Q: What does PBEsol+D3(BJ) give for Al$_6$BAs$_7$ in R3m (remark: doubtful: it includes the strain energy of another functional's geometry)?
A: The formation energy per atom is -0.24 eV/atom.

Q: What does PBEsol+DMFT give for Pd$_3$Pt$_2$Ni$_3$ intermetallic in R3m?
A: The largest screened d-shell local moment in the paramagnetic phase is 0.605 μB, the maximum instantaneous local moment of a d shell is 1.066 μB and the effective mass enhancement is 2.033.

Task: estimate the MACE-MPA-0 (machine-learned potential) result for Sc2Rh4PbAl in P4/mmm.
Answer: elastic stiffness constant C$_{44}$ 87.92 GPa, VRH Poisson's ratio 0.333, aggregate compressional wave velocity V$_P$ 5.037 km/s, speed of sound (shear waves, polycrystal) 2.520 km/s and Debye temperature Θ$_D$ from the average sound velocity 332.3 K

Q: What does QSGW give for the calcium aluminum zirconium oxide CaAl$_2$ZrO$_6$ in R32?
A: The calculated energy band gap is 6.74 eV.

Q: What does HSE12s give for the silver gold gallium fluoride Ag$_2$AuGaF$_6$ in C2/m?
A: The calculated min. direct gap is 2.958 eV and the hole effective mass (harmonic mean over directions) is 2.390 m_0.

Task: estimate the DFT (PBEsol) result for Fe$_2$Pd$_8$Ir intermetallic in C2/m.
Answer: average DOS within approximately ±0.4 eV of the Fermi level 1.083 states/eV per atom, spin polarization P close to the Fermi level -17.71 % and maximum local spin moment 3.164 μB

Task: estimate the MS-PBEl result for Au$_2$Pb$_3$ intermetallic in P6$_3$/mmc (-0.5% biaxial strain in the (0001) plane).
Answer: calculated energy band gap 0.00 eV

Task: estimate the HSEsol result for TiNiAl6 in C2 (-2.4% uniaxial strain along [100], other dimensions held).
Answer: calculated energy band gap 0.00 eV

Q: What does rSCAN give for Mo2Ga2C in P63/mmc (remark: doubtful: it includes the strain energy of another functional's geometry)?
A: The formation energy per atom is -0.21 eV/atom.

Q: What does DFT (PBEsol) give for niobium diarsenide in C2/m (remark: doubtful: it includes the strain energy of another functional's geometry)?
A: The formation energy per atom is -0.57 eV/atom.

Q: What does PET-OMat-S (machine-learned potential) give for MgScIn$_6$ intermetallic in P4/mmm?
A: The Hill shear modulus is 13.22 GPa, the modulus of elasticity (Hill average) is 36.38 GPa, the elastic stiffness constant C$_{11}$ is 70.43 GPa, the elastic stiffness constant C$_{12}$ is 37.82 GPa, the elastic stiffness constant C$_{13}$ is 40.73 GPa and the elastic stiffness constant C$_{33}$ is 61.70 GPa.

Task: estimate the HSE06+D3 result for C4H8N2O2Se in P-1 (remark: doubtful: the cell may not be fully relaxed).
Answer: m$_e$* 3.09 m_0

Q: What does RPA@r2SCAN give for Au2InBi in Pmmm (remark: doubtful: it includes the strain energy of another functional's geometry)?
A: The formation energy per atom is -0.03 eV/atom.

Q: What does PET-OMat-S (machine-learned potential) give for Zr$_5$Cu$_2$In intermetallic in I4/mmm?
A: The elastic stiffness constant C$_{44}$ is 54.14 GPa, the VRH Poisson's ratio is 0.322, the aggregate compressional wave velocity V$_P$ is 4.522 km/s, the speed of sound (shear waves, polycrystal) is 2.317 km/s and the Debye temperature Θ$_D$ from the average sound velocity is 285.5 K.

Task: estimate the MACE-MPA-0 (machine-learned potential) result for Ir$_3$Co$_4$Rh intermetallic in P4mm.
Answer: bulk elastic modulus 274 GPa

Q: What does DFT-LDA give for B1-molybdenum mononitride?
A: The average DOS within approximately ±0.4 eV of the Fermi level is 0.807 states/eV per atom.

Task: estimate the PET-OMat-S (machine-learned potential) result for ScPd3B in Pm-3m (on the lattice of LaPd3B).
Answer: elastic stiffness constant C$_{11}$ 130.5 GPa, elastic stiffness constant C$_{12}$ 51.71 GPa and elastic stiffness constant C$_{44}$ -8.31 GPa

Q: What does PBEsol+SOC give for SrPtCu$_4$ intermetallic in P$\bar{6}$m2?
A: The average DOS within approximately ±0.2 eV of the Fermi level is 0.298 states/eV per atom.

Q: What does HSE06+D3(BJ) give for C22H15I2O6P in P1 (remark: doubtful: it includes the strain energy of another functional's geometry)?
A: The formation energy per atom is -0.26 eV/atom.

Q: What does HSE06 hybrid DFT give for indium orthovanadate in I4$_1$/a (+4.5% shear strain between [100] and [001])?
A: The m$_e$* is 1.02 m_0.

Task: estimate the DFT-LDA result for tetragonal Ba2HFBr2 in P-4m2.
Answer: m$_e$* 0.51 m_0

Q: What does PET-OMat-S (machine-learned potential) give for Pd2AuAgSn4 in P-3m1 (+1.5% uniaxial strain along [0001], other dimensions held)?
A: The elastic strain energy is 1.702 meV atom⁻¹ and the axial stress under uniaxial loading (tensile positive) is 1.569 GPa.

Q: What does DFT-LDA give for C$_{18}$H$_4$F$_4$N$_4$Te$_4$ in P$\bar{1}$ (remark: doubtful: it relaxed to a cell whose proportions differ from the given one's by over 8%)?
A: The calculated energy band gap is 0.90 eV.

Task: estimate the DFT (PBEsol) result for Pb2SnHf3O9 in Cmmm (on the lattice of Pb2SnTi3O9).
Answer: threshold energy for strong absorption (10 per micrometer) 3.143 eV, R at 589 nm 25.07 %, refractive index n (λ = 589 nm) 2.996, extinction coefficient κ (λ = 589 nm) 0.158, refractive index n (λ = 193 nm) 2.532 and extinction coefficient κ (λ = 193 nm) 1.782

Q: What does DFT (PBEsol) give for TaNbNi intermetallic in P4/nmm?
A: The bulk elastic modulus is 209 GPa.

Q: What does HSE06 hybrid DFT give for PdIn intermetallic in Pm$\bar{3}$m (+1.2% biaxial strain in the (110) plane)?
A: The calculated energy band gap is 0.00 eV.
In the lab, unstrained PdIn (B2, Pm-3m) shows a band gap of 0 eV (a metal, no gap).

Task: estimate the DFT (PBEsol) result for Ni$_2$Cu$_3$ intermetallic in Immm (+2% biaxial strain in the (100) plane, other dimensions held).
Answer: ⟨d$_{NN}$⟩ 2.478 Å, smallest first-neighbour distance of nickel 2.478 Å and largest Ni–ligand distance in the first coordination shell 2.565 Å

Task: estimate the HSE06 hybrid DFT result for CoCuIn intermetallic in I4mm (at 12 GPa).
Answer: volume 13.0 Å^3/atom

Q: What does r2SCAN meta-GGA give for the niobium molybdenum oxide NbMo$_2$O$_8$ in C2/m?
A: The calculated energy band gap is 0.00 eV.

Task: estimate the MACE-MPA-0 (machine-learned potential) result for AgCo$_3$CuAl$_3$ intermetallic in P4mm (remark: without LO-TO splitting).
Answer: highest Γ-point phonon frequency 342 cm⁻¹

Q: What does DFT (PBEsol) give for GaAl$_4$N$_2$P$_3$ in R3m (-1.6% biaxial strain in the (10-10) plane)?
A: The elastic strain energy is 5.499 meV atom⁻¹ and the mean in-plane normal stress in the tension-positive convention is -3.441 GPa.

Q: What does HSE06+D3(BJ) give for 1T-Lu2CCl2 in P-3m1?
A: The calculated min. direct gap is 1.793 eV and the hole effective mass (harmonic mean over directions) is 0.925 m_0.